PBE+D4 predicts that B4N3Sb (space group No. 25) has a density of states within about 0.2 eV of the Fermi level of 0.315 states/eV per atom.

RPBE gives MnP-type NiSi a density of states within about 0.2 eV of the Fermi level of 0.259 states/eV per atom.

LDA predicts that Ta3W4Ag (space group No. 6) (at 10 GPa) has a density of states within about 0.2 eV of the Fermi level of 0.656 states/eV per atom.

LDA gives TiV (space group No. 141) (on the lattice of TiNb) a density of states within about 0.2 eV of the Fermi level of 2.356 states/eV per atom and a largest spin moment on one atom of 0.000 μB.

WC gives PbZnSTe (space group No. 123) (at 0.5 GPa) a density of states within about 0.2 eV of the Fermi level of 0.365 states/eV per atom and a mean Fermi velocity of 5.389 10⁵ m/s.

revPBE gives WBC (space group No. 187) a density of states within about 0.2 eV of the Fermi level of 0.515 states/eV per atom and a mean Fermi velocity of 5.141 10⁵ m/s.

PBE gives IrCo3 (space group No. 166) a density of states within about 0.2 eV of the Fermi level of 1.333 states/eV per atom, a mean Fermi velocity of 2.770 10⁵ m/s, a spin polarisation near the Fermi level of -38.09 % and a largest spin moment on one atom of 1.747 μB.

PBE gives K2MoCl6 (space group No. 225) a density of states within about 0.2 eV of the Fermi level of 0.564 states/eV per atom, a spin polarisation near the Fermi level of 100 % and a largest spin moment on one atom of 1.587 μB.

PBE predicts that Ga2NP (space group No. 156) (at 5 GPa) has a density of states within about 0.2 eV of the Fermi level of 0.077 states/eV per atom.

PW91 gives HfCo2PdSi4 (space group No. 6) (-1.5% biaxial strain in the (010) plane) a density of states within about 0.2 eV of the Fermi level of 0.473 states/eV per atom.

r2SCAN predicts that CuPt-ordered Ga2AsSb (space group R3m) (+3% uniaxial strain along [0001], other dimensions held) (remark: doubtful) has a density of states within about 0.2 eV of the Fermi level of 0.014 states/eV per atom.

r2SCAN gives Pt2Si3 (space group P63/mmc) a density of states within about 0.2 eV of the Fermi level of 0.250 states/eV per atom.

optB88-vdW gives MnIrB2P2 (space group No. 1) (remark: doubtful) a density of states within about 0.2 eV of the Fermi level of 0.186 states/eV per atom.

PBE+D3(BJ) predicts that ReSTe (space group R3m) (on the lattice of WSTe) has a density of states within about 0.2 eV of the Fermi level of 0.638 states/eV per atom and a mean Fermi velocity of 4.061 10⁵ m/s.

PBEsol predicts that Au3Ag2 (space group No. 164) has a density of states within about 0.2 eV of the Fermi level of 0.283 states/eV per atom.

PBE predicts that ZrW (space group No. 65) (on the lattice of ZrTa) has a density of states within about 0.2 eV of the Fermi level of 1.351 states/eV per atom and a mean Fermi velocity of 4.680 10⁵ m/s.

PBE predicts that Mn2PtNi5 (space group No. 47) has a density of states within about 0.2 eV of the Fermi level of 1.032 states/eV per atom, a spin polarisation near the Fermi level of 11.81 % and a largest spin moment on one atom of 3.220 μB.

r2SCAN predicts that LiNbSO (space group No. 25) has a density of states within about 0.2 eV of the Fermi level of 0.292 states/eV per atom and a mean Fermi velocity of 3.022 10⁵ m/s.

r²SCAN+SOC gives ordered W0.5Mo0.5 (space group No. 166) (at 6 GPa) (remark: doubtful: the k-mesh, or the interpolation on it, may be too coarse) a density of states within about 0.2 eV of the Fermi level of 0.694 states/eV per atom and a mean Fermi velocity of 6.788 10⁵ m/s.

LDA gives hcp Tm (space group No. 194) (+3% biaxial strain in the (0001) plane, other dimensions held) (remark: doubtful: the result may have an error that comes from the set-up or the analysis) a density of states within about 0.2 eV of the Fermi level of 10.79 states/eV per atom, a mean Fermi velocity of 0.335 10⁵ m/s and a spin polarisation near the Fermi level of -90.61 %.

PBEsol predicts that TiNbN2 (space group No. 12) (-0.75% uniaxial strain along [010]) has a density of states within about 0.2 eV of the Fermi level of 0.417 states/eV per atom, an energy relative to the unstrained cell of 0.748 meV/atom and a uniaxial stress, positive in tension of -2.977 GPa.

r²SCAN+rVV10 gives W2N (space group P-3m1) a density of states within about 0.2 eV of the Fermi level of 0.590 states/eV per atom and a mean Fermi velocity of 5.011 10⁵ m/s.

r2SCAN predicts that La2FeScO6 (space group No. 123) (at 5 GPa) has a density of states within about 0.2 eV of the Fermi level of 0.223 states/eV per atom and a spin polarisation near the Fermi level of -24.47 %.

PBEsol predicts that Cu2TlTe2 (space group No. 139) (on the lattice of Cu2TlSe2) has a density of states within about 0.2 eV of the Fermi level of 0.318 states/eV per atom, a Drude plasma energy (mean over directions) of 4.258 eV, a Drude plasma energy (in the basal plane) of 4.692 eV, a Drude plasma energy (along c) of 3.216 eV, a resistivity times mean free path, ρλ (mean over directions) of 19.34 10⁻¹⁶ Ω m² and a resistivity times mean free path, ρλ (in the basal plane) of 15.86 10⁻¹⁶ Ω m².

PBEsol predicts that Ba2AuSbS4 (space group Pmmm) has a density of states within about 0.2 eV of the Fermi level of 0.281 states/eV per atom.

PBEsol predicts that Na3Cd2 (space group No. 123) (at 2 GPa) has a density of states within about 0.2 eV of the Fermi level of 0.419 states/eV per atom.

PW91 gives RbLaCuO3 (space group No. 44) a density of states within about 0.2 eV of the Fermi level of 0.169 states/eV per atom.

LDA predicts that PdAuAgIn (space group F-43m) has a density of states within about 0.2 eV of the Fermi level of 0.315 states/eV per atom, a mean Fermi velocity of 11.71 10⁵ m/s, an elastic constant C11 of 152.2 GPa, an elastic constant C12 of 161.4 GPa and an elastic constant C44 of 72.84 GPa.

PBE predicts that CuO (space group No. 131) (-2.25% biaxial strain in the (001) plane) has a density of states within about 0.2 eV of the Fermi level of 0.566 states/eV per atom, a mean Fermi velocity of 2.944 10⁵ m/s, an energy relative to the unstrained cell of 8.128 meV/atom and a mean in-plane stress, positive in tension of -4.290 GPa.

PBE gives AuCu3Sn4 (space group No. 10) a density of states within about 0.2 eV of the Fermi level of 0.319 states/eV per atom.

PBE+D3(BJ) gives As2OTe2 (space group No. 129) (at 4 GPa) (remark: doubtful) a density of states within about 0.2 eV of the Fermi level of 0.138 states/eV per atom.

PW91 gives Mg5In (space group No. 155) (remark: doubtful) a density of states within about 0.2 eV of the Fermi level of 0.427 states/eV per atom.